Calculated properties

We ran DFT (r2SCAN) on Mg14NbZn (space group Amm2) and found that its average Bader charge of Nb is -5.03 e and its average Bader charge of Zn is -1.82 e.

When Pt4Pd4Mn (space group I4/mmm) is calculated with DFT (r2SCAN), the average Bader charge of Mn is 1.09 e, the average Bader charge of Pd is 0.01 e and the average Bader charge of Pt is -0.29 e.

We ran DFT (r2SCAN) on Ba2ErSbO6 (space group Fm-3m) and found that its average Bader charge of Ba is 1.58 e, its average Bader charge of Er is 2.18 e, its average Bader charge of Sb is 3.05 e and its average Bader charge of O is -1.40 e.

When B1 ScP is calculated with DFT (r2SCAN), the average Bader charge of Sc is 1.71 e and the average Bader charge of P is -1.71 e.

When Tl3Na2KF6 (space group C2/m) is calculated with DFT (r2SCAN), the average Bader charge of K is 0.88 e, the average Bader charge of Na is 0.90 e, the average Bader charge of Tl is 0.79 e and the average Bader charge of F is -0.84 e.

We ran r²SCAN+rVV10 on PtAcBr (space group P-3m1) and found that its average Bader charge of Pt is -1.17 e, its average Bader charge of Ac is 1.94 e and its average Bader charge of Br is -0.76 e.

When LiKSb2Cl8 (space group P-1) is calculated with r²SCAN+rVV10, the average Bader charge of K is 0.87 e, the average Bader charge of Li is 0.92 e, the average Bader charge of Sb is 1.70 e and the average Bader charge of Cl is -0.65 e.

We ran r²SCAN+rVV10 on C16H15AgClN3 (space group P-1) and found that its average Bader charge of Ag is 0.42 e, its average Bader charge of C is 0.07 e, its average Bader charge of N is -0.63 e, its average Bader charge of H is 0.06 e and its average Bader charge of Cl is -0.67 e.

We ran DFT (r2SCAN) on Ga2CrTi3C2 (space group P3m1) and found that its average Bader charge of Ti is 1.51 e, its average Bader charge of Cr is 1.00 e, its average Bader charge of Ga is -0.83 e and its average Bader charge of C is -1.93 e.

We ran DFT (r2SCAN) on RuNiCr2 (space group P4/mmm) and found that its average Bader charge of Cr is 0.66 e, its average Bader charge of Ni is -0.54 e and its average Bader charge of Ru is -0.79 e.

We ran r²SCAN+rVV10 on PbSr2BaS4 (space group Imma) and found that its average Bader charge of Ba is 1.45 e, its average Bader charge of Sr is 1.52 e, its average Bader charge of Pb is 1.05 e and its average Bader charge of S is -1.39 e.

When CoMn2Mo (space group Fm-3m) is calculated with DFT (r2SCAN), the average Bader charge of Mo is 0.04 e, the average Bader charge of Mn is 0.22 e and the average Bader charge of Co is -0.49 e.

When Cu3Se2O6F2 (space group C2/m) is calculated with r²SCAN+U+rVV10, the average Bader charge of Cu is 1.31 e, the average Bader charge of Se is 2.08 e, the average Bader charge of O is -1.10 e and the average Bader charge of F is -0.76 e.

When ScZnGa (space group P63/mmc) is calculated with DFT (r2SCAN), the average Bader charge of Sc is 1.48 e, the average Bader charge of Zn is -0.55 e and the average Bader charge of Ga is -0.93 e.

When Ca3NF3 (space group Pm-3m) is calculated with DFT (r2SCAN), the average Bader charge of Ca is 1.54 e, the average Bader charge of N is -2.03 e and the average Bader charge of F is -0.86 e.

When MnZn2Ga (space group P4/mmm) is calculated with DFT (r2SCAN), the average Bader charge of Mn is 0.43 e, the average Bader charge of Zn is -0.08 e and the average Bader charge of Ga is -0.27 e.

We ran r²SCAN+rVV10 on CdBiKCl6 (space group P-31c) and found that its average Bader charge of K is 0.87 e, its average Bader charge of Bi is 1.77 e, its average Bader charge of Cd is 1.23 e and its average Bader charge of Cl is -0.65 e.

When AlMn5Sc2B2 (space group P4/mbm) is calculated with DFT (r2SCAN), the average Bader charge of Sc is 1.47 e, the average Bader charge of Mn is -0.14 e, the average Bader charge of Al is 0.19 e and the average Bader charge of B is -1.22 e.

We ran DFT (r2SCAN) on PdSbO4 (space group Pnc2) and found that its average Bader charge of Pd is 1.37 e, its average Bader charge of Sb is 3.07 e and its average Bader charge of O is -1.11 e.

We ran DFT (r2SCAN) on SnGa5Zn2 (space group Immm) and found that its average Bader charge of Zn is -0.09 e, its average Bader charge of Ga is 0.00 e and its average Bader charge of Sn is 0.18 e.

We ran DFT (r2SCAN) on RuGaSr2O6 (space group C2/m) and found that its average Bader charge of Sr is 1.63 e, its average Bader charge of Ga is 2.05 e, its average Bader charge of Ru is 2.11 e and its average Bader charge of O is -1.24 e.

We ran r²SCAN+rVV10 on C12H8Br2N2O2Ru (space group Pc) and found that its average Bader charge of N is -1.31 e, its average Bader charge of H is 0.10 e, its average Bader charge of Ru is 1.11 e, its average Bader charge of C is 0.34 e, its average Bader charge of O is -1.20 e and its average Bader charge of Br is -0.50 e.

When Ba3NiC3N3 (space group P6_3/m) is calculated with DFT (r2SCAN), the average Bader charge of Ba is 1.38 e, the average Bader charge of Ni is 0.13 e, the average Bader charge of C is 0.30 e and the average Bader charge of N is -1.70 e.

When Ca2AgZn3Ge4 (space group P-4m2) is calculated with DFT (r2SCAN), the average Bader charge of Ca is 1.42 e, the average Bader charge of Ag is -0.34 e, the average Bader charge of Zn is 0.04 e and the average Bader charge of Ge is -0.65 e.

We ran DFT (r2SCAN) on Pb3Se2O6I2 (space group C2/c) and found that its average Bader charge of Pb is 1.38 e, its average Bader charge of Se is 2.01 e, its average Bader charge of I is -0.58 e and its average Bader charge of O is -1.17 e.

When AuPt3Ba4 (space group Pmm2) is calculated with DFT (r2SCAN), the average Bader charge of Ba is 1.24 e, the average Bader charge of Pt is -1.31 e and the average Bader charge of Au is -1.02 e.

We ran r²SCAN+rVV10 on Cs2Cd2S3 (space group C2/m) and found that its average Bader charge of Cs is 0.80 e, its average Bader charge of Cd is 0.87 e and its average Bader charge of S is -1.11 e.

We ran DFT (r2SCAN) on Rh3SrGe2 (space group P6/mmm) and found that its average Bader charge of Sr is 1.41 e, its average Bader charge of Rh is -0.60 e and its average Bader charge of Ge is 0.19 e.

When Ir4CoLa2P3 (space group P-4m2) is calculated with DFT (r2SCAN), the average Bader charge of La is 1.60 e, the average Bader charge of Co is 0.36 e, the average Bader charge of Ir is -0.68 e and the average Bader charge of P is -0.28 e.

We ran DFT (r2SCAN) on Rh2Hf2Y (space group I4/mmm) and found that its average Bader charge of Y is 1.68 e, its average Bader charge of Hf is 1.27 e and its average Bader charge of Rh is -2.11 e.

We ran DFT (r2SCAN) on SmNi2Sb2 (space group P4/nmm) and found that its average Bader charge of Sm is 1.59 e, its average Bader charge of Ni is -0.45 e and its average Bader charge of Sb is -0.35 e.

When La8Ge5P (space group I-4) is calculated with DFT (r2SCAN), the average Bader charge of La is 1.39 e, the average Bader charge of Ge is -1.87 e and the average Bader charge of P is -1.82 e.